DFT results

| crystal | symmetry | case | theory | adsorption energy of whole CO2 in r2SCAN [eV] |
|---|---|---|---|---|
| CaHg2In | Fm-3m | (110) surface | r2SCAN | -0.74 |